DFT results

* inward diffusion of F at the Si/Ti-terminated Ti5Si3(0001) surface, 2.1 F atoms/nm², from its most stable site on the surface to that up to 2.15 Å deep: rev-vdW-DF2 + harmonic transition-state theory (remark: not checked against measurements; not fully relaxed) decimal logarithm of the rate constant k in reciprocal seconds at 200 °C -8.0, decimal logarithm of the rate constant k in reciprocal seconds at 300 °C -4.4, decimal logarithm of the rate constant k in reciprocal seconds at 400 °C -1.8
* the reaction CoCp2* → Co(Cp)* + (Cp)* on Co/Si-terminated CoSi(100) precovered with 6.4 Cl per nm², 1.56 nm² cell: RPBE//rev-vdW-DF2 (remark: any barrier to entering the layer is left out; DFT didn't follow the whole path) E_TS relative to the gas-phase reactant 1.97 eV
* a-In-Zn-O (cation ratio In:Zn = 1:1), O atom (bonded to 1 In and 3 Zn at 1.93 to 2.11 Å) (the lower in coupling of 2 such), quenched structure 5, no defects: r2SCAN with semicore states (remark: such values missed their lab check; a learned potential made the glass) ¹⁷O quadrupole coupling constant (C_Q) -1.64 MHz
* IrCl2 + SiCl4 abstraction channel of the gas-phase IrCl3 + SiCl3 reaction: r2SCAN-D4//ωB97X-D3(BJ) (remark: the same calculation in ωB97M-V missed its lab check on transition metals' reaction enthalpies; strong spin-orbit coupling is left out) 298 K reaction enthalpy -184.3 kJ mol⁻¹
* low quartz (O2Si), substitutional Mg on the Si site adjacent to substitutional Sn on the Si site, charge -1, spin 1/2, about C1 symmetry, nucleus: Mg with 4 O at 1.82 to 2.01 Å, part of the defect, 2.01 Å from the atom with the most spin: HSE (remark: HSE06, which gave the structure, may spread the hole too far) e²qQ/h for ²⁵Mg 22.2 MHz, quadrupole asymmetry parameter 0.81, net unpaired spin inside the atomic Voronoi polyhedron -0.008 electrons, PAW-sphere s spin population of the atom -0.002 electrons, atomic p spin population ρ_p (PAW sphere) -0.002 electrons, d-orbital spin population in the atom's PAW sphere -0.001 electrons
* bare Pd(111), surface Pd atom (bonded to 9 Pd, and to Al of the adsorbate; level with the adsorbate-free surface's top heavy atom; one of 2 alike) beside the adsorbed product of the step AlMe3 → AlMe2* + Me*, coverage 0.95 per nm²: RPBE ΔSCF on r2SCAN+rVV10 geometries (remark: its lab check passed, but had no case like this; the product may have lower forms) Pd 3d5/2 BE (vs. E_F, one-point calibration to experiment) 335.39 eV, Pd 3d5/2 binding energy shift relative to the substrate peak 0.30 eV
* gas-phase metathesis reaction Co(C5H7O2)2 + SiCl4 ⟶ Co(C5H7O2)Cl + SiCl3OC(CH3)(CHC(CH3)(O)), acac: acetylacetonate: ωB97X-D3(BJ) Co–O bond distance (reacting bond, first reactant) 1.95 Å, Mayer's bond order for the reacting cobalt-oxygen bond in the first-listed reactant 0.97, Hirshfeld charge of Co in the first reactant 0.43 e, R_Si–Cl (reacting bond in reactant 2) 2.02 Å, second-reactant Mayer bond order for the Si–Cl bond that undergoes reaction 1.25, Hirshfeld (stockholder) charge of silicon in the second reactant 0.34 e
* clean AlN(10-10), O atom (in C6O5W; bonded to C, and to Al of the surface; O-C 1.28 Å, O-surface Al 1.90 Å) of reacted W(CO)6 (split into C6O5W (on Al and N) and O (on Al)), coverage 1.08 × 10¹⁴ cm⁻²: r2SCAN on r2SCAN+rVV10 geometries (remark: other products may be lower) O Bader charge (ground state) -1.35 e, Bader atomic charge q(O) in the core-hole final state, hole charge counted -0.80 e, change in adsorbate Bader electron population from the ground state to the core-hole state (overestimates electron transfer) 0.31
* Si3H8_ad → SiH3SiH2_ad + SiH3_ad on Cl-precovered NiSi2(111) (Si-term., 8.7 Cl_ad/nm²), surface cell area 1.15 nm²: RPBE//rev-vdW-DF2 (remark: the surface itself rearranges; the layer rearranges into a higher form than its reference, and a lower one may exist; an adsorbed state may be short-lived; no saddle, and the path may rise further; the top lies below the separated reactants or products) peak energy of the proposed pathway relative to the adsorbed products at infinite separation -0.45 eV
* aqueous reaction S(O)2(OH)(OOH) + H16Si10 (SMILES [SiH2]1[SiH]2[SiH2][SiH]3[SiH2][SiH]1[SiH2][SiH]([SiH2]2)[SiH2]3) → H2SO4 + H16OSi10 (SMILES O[SiH]1[SiH]2[SiH2][SiH]3[SiH2][SiH]([SiH2]2)[SiH2][SiH]1[SiH2]3), pure water as a continuum only, non-dissociated solutes at 1 mol/L: PBE0-D3(BJ)/SMD//B3LYP-D4 (remark: checked against only a few measurements) Gibbs free energy of reaction at 25 °C -417.0 kJ mol⁻¹
* a-In-Zn-O (cation ratio In:Zn = 5:1), O atom (bonded to 2 In and 1 Zn; to 3 In and 1 Zn without the defect; 2.15 Å from the defect) at an O vacancy (charge +2; the missing O was bonded to 2 In and 1 Zn; nearest metals Zn at 2.1 Å, In at 2.5 Å, In at 2.5 Å, Zn at 2.6 Å and In at 3.4 Å): LAK on r2SCAN geometries (remark: such values missed their lab check; a learned potential made the glass; the sign means little, as η is near 1) ¹⁷O quadrupole coupling constant (C_Q) -3.32 MHz
* the reaction N2H4* → NH2NH* + H* on Ir(111) precovered with 2.9 CH2CHCH2 per nm², 1.03 nm² cell: harmonic transition-state theory on r2SCAN+rVV10//rev-vdW-DF2 (remark: the same calculation in rev-vdW-DF2 missed its lab check on clean surfaces' barriers; any barrier to entering the layer is left out) log10 of the reactive sticking coefficient at 300 °C, neglecting site blocking by the layer 0.0
* trigonal Te (P3_121, no. 152), Mo interstitial: HSE (remark: an unsure finite-size correction; a lower state may be missing; a charge may not be stable; this method missed its lab check on levels) zero-phonon line for electron capture in charge state +2 0.36 eV, reorganization energy for electron capture by the q = +2 defect 0.12 eV, avg. phonon energy (e⁻ capture at q = +2) 9 meV, Huang–Rhys factor S (lower bound, electron capture, q = +2) 12.8, classical electron capture barrier ΔE_b (initial charge +2) 0.13 eV, emission peak energy for radiative electron capture in charge state +2 0.24 eV
* ordered Hf0.5Zr0.5O2 (Pc, no. 7), substitutional La on the Zr site adjacent to a H interstitial, polar orthorhombic phase, Hf and Zr in alternate (001) planes, charge -2, C1 symmetry, local vibrational mode: the highest of 3: PBEsol at r2SCAN's lattice harmonic vibrational frequency (96-site supercell, single k-point) 1374 1/cm
* otherwise H-terminated Ge(110), reaction PH2* + H* → PH* + H2(g) (elimination from an adsorbed fragment; the group's H leaves with the other site's H) at two bonded surface atoms (Ge-PH2 and Ge-H), 1.36 nm² surface cell: RPBE//r2SCAN+rVV10 (remark: not checked against measurements) reaction energy to separated products at the most favourable site found 1.30 eV
* m-O2Zr, substitutional C on the O site adjacent to substitutional N on the O site, charge 0, spin 1/2, on the O site with 4 Zr at a mean 2.21 Å and the O site with 3 Zr at a mean 2.09 Å, about C1 symmetry, nucleus: Zr with 5 O at 2.03 to 2.46 Å, 1 C at 2.13 Å and 1 N at 2.15 Å, 2.15 Å from the atom with the most spin: HSE (remark: this charge is never the stable one; the isotropic part is numerically unsure by about 3 MHz; the isotropic part lacks core polarization) ⁹¹Zr isotropic hyperfine coupling constant 10.2 MHz